DFT results

crystal; system; functional; remark; piezoelectric constant d33,f of a clamped film (along its normal) [pm/V]
(Mg, Ta)-codoped w-AlN with Mg on 16.7% and Ta on 8.33% of cation sites; (0001) film, equibiaxial strain -2%, one SQS realization (Al36Mg8Ta4N48), single polarization domain; DFT-LDA; the same calculation in r2SCAN+rVV10 missed its lab check; 4.54
polar orthorhombic (Pca21) Hf0.5Zr0.5O2; (101) thin film under -2% epitaxial strain, equal biaxial, one Hf16Zr16O64 SQS supercell, single-domain, Cartesian 1 along the longest lattice vector of the polar cell, 3 along +P with fluorite as the zero of polarization; r²SCAN; not checked against measurements; -6.26
(Mg, Zr)-codoped w-AlN with Mg on 8.33% and Zr on 8.33% of cation sites; (0001) film, equibiaxial strain +1%, one SQS realization (Al40Mg4Zr4N48), single polarization domain; r²SCAN; the same calculation in r2SCAN+rVV10 missed its lab check; 7.58
wurtzite ZnO with Be on 8.33% of the cation sites; (0001) film at +2% biaxial strain, one quasi-random Zn44Be4O48 cell, single domain; DFT-LDA; the same calculation in r2SCAN+rVV10 missed its lab check; 7.47
ZrO2:Er (Pca2₁, 6.25% cation-site substitution, 1.56% of O sites vacant for charge balance); (111) thin film under +2% epitaxial strain, equal biaxial, one Zr30Er2O63 SQS supercell, single-domain, Cartesian 1 along the longest lattice vector of the polar cell, 3 along +P with fluorite as the zero of polarization; r²SCAN+rVV10; not checked against measurements; 1.15
Hf0.5Zr0.5O2:Sr (Pca2₁, 3.12% cation-site substitution, 1.56% of O sites vacant for charge balance); (111) thin film under -3% epitaxial strain, equal biaxial, one Zr16Hf15SrO63 SQS supercell, single-domain, Cartesian 1 along the longest lattice vector of the polar cell, 3 along +P with fluorite as the zero of polarization; r²SCAN+rVV10; not checked against measurements; -5.30
Si-substituted Pca2₁ HfO2, 6.25% of cation sites; (111) thin film under -2% epitaxial strain, equal biaxial, one Hf30Si2O64 SQS supercell, single-domain, Cartesian 1 along the longest lattice vector of the polar cell, 3 along +P with fluorite as the zero of polarization; DFT-LDA; not checked against measurements; -4.83
wurtzite GaN with Sc on 50% of the cation sites; (0001) film at 0% biaxial strain, one quasi-random Ga24Sc24N48 cell, single domain; r²SCAN; the same calculation in r2SCAN+rVV10 missed its lab check; 16.06
(Ca, Ti)-codoped w-GaN with Ca on 8.33% and Ti on 8.33% of cation sites; (0001) film, equibiaxial strain -2%, one SQS realization (Ga40Ca4Ti4N48), single polarization domain; r²SCAN+rVV10; this method missed its lab check; 2.46
polar orthorhombic (Pca21) ZrO2 with La on 6.25% of the cation sites and compensating vacancies on 1.56% of the O sites; (001) film at -2% biaxial strain, one quasi-random Zr30La2O63 cell, single domain, axis 1 the long one and 3 along the polarization as counted from fluorite; DFT-LDA; "not checked against measurements; functionals disagree widely"; -3.91
cation-deficient wurtzite AlN with 2.08% of cation sites vacant to compensate Hf on 6.25% of cation sites; (0001) film, equibiaxial strain -2%, one SQS realization (Al44Hf3N48), single polarization domain; r²SCAN; the same calculation in r2SCAN+rVV10 missed its lab check; 3.20
(Mg, Zr)-codoped w-AlN with Mg on 16.7% and Zr on 16.7% of cation sites; (0001) film, equibiaxial strain +3%, one SQS realization (Al32Mg8Zr8N48), single polarization domain; r²SCAN+rVV10; this method missed its lab check; 21.30
Hf0.5Zr0.5O2:Sc (Pca2₁, 6.25% cation-site substitution, 1.56% of O sites vacant for charge balance); (001) thin film under 0% epitaxial strain, equal biaxial, one Hf15Zr15Sc2O63 SQS supercell, single-domain, Cartesian 1 along the longest lattice vector of the polar cell, 3 along +P with fluorite as the zero of polarization; r²SCAN+rVV10; not checked against measurements; -3.36
wurtzite AlN with Y on 33.3% of the cation sites; (0001) film at 0% biaxial strain, one quasi-random Al32Y16N48 cell, single domain; GGA-PBEsol; the same calculation in r2SCAN+rVV10 missed its lab check; 10.75
wz-GaN with a cation-site B concentration of 16.7%; (0001) film, equibiaxial strain -1%, one SQS realization (Ga40B8N48), single polarization domain; GGA-PBEsol; "the same calculation in r2SCAN+rVV10 missed its lab check; functionals disagree widely"; -0.37
ZrO2:Gd (Pca2₁, 6.25% cation-site substitution, 1.56% of O sites vacant for charge balance); (111) thin film under -1% epitaxial strain, equal biaxial, one Zr30Gd2O63 SQS supercell, single-domain, Cartesian 1 along the longest lattice vector of the polar cell, 3 along +P with fluorite as the zero of polarization; r²SCAN+rVV10; "not checked against measurements; functionals disagree widely"; -2.07
polar o-ZrO2 co-doped on the cation sublattice with La (6.25%) and Nb (6.25%); (001) thin film under -2% epitaxial strain, equal biaxial, one Zr28La2Nb2O64 SQS supercell, single-domain, Cartesian 1 along the longest lattice vector of the polar cell, 3 along +P with fluorite as the zero of polarization; r²SCAN+rVV10; not checked against measurements; -3.63
wurtzite AlN with Lu on 8.33% of the cation sites; (0001) film at +1% biaxial strain, one quasi-random Al44Lu4N48 cell, single domain; DFT-LDA; the same calculation in r2SCAN+rVV10 missed its lab check; 7.22
wz-GaN with a cation-site La concentration of 8.33%; (0001) film, equibiaxial strain -3%, one SQS realization (Ga44La4N48), single polarization domain; GGA-PBEsol; the same calculation in r2SCAN+rVV10 missed its lab check; 1.44
Ce-substituted Pca2₁ Hf0.5Zr0.5O2, 6.25% of cation sites; (001) thin film under -2% epitaxial strain, equal biaxial, one Hf15Zr15Ce2O64 SQS supercell, single-domain, Cartesian 1 along the longest lattice vector of the polar cell, 3 along +P with fluorite as the zero of polarization; GGA-PBEsol; not checked against measurements; -2.29
wz-GaN with a cation-site B concentration of 4.17%; (0001) film, equibiaxial strain +3%, one SQS realization (Ga46B2N48), single polarization domain; r²SCAN; the same calculation in r2SCAN+rVV10 missed its lab check; 3.03
(Zn, Ti)-codoped w-AlN with Zn on 16.7% and Ti on 16.7% of cation sites; (0001) film, equibiaxial strain +1%, one SQS realization (Al32Zn8Ti8N48), single polarization domain; DFT-LDA; the same calculation in r2SCAN+rVV10 missed its lab check; 8.47
(Mg, Hf)-codoped w-GaN with Mg on 8.33% and Hf on 8.33% of cation sites; (0001) film, equibiaxial strain -2%, one SQS realization (Ga40Mg4Hf4N48), single polarization domain; r²SCAN; the same calculation in r2SCAN+rVV10 missed its lab check; 2.24
wz-GaN with a cation-site B concentration of 8.33%; (0001) film, equibiaxial strain +3%, one SQS realization (Ga44B4N48), single polarization domain; r²SCAN; the same calculation in r2SCAN+rVV10 missed its lab check; 2.86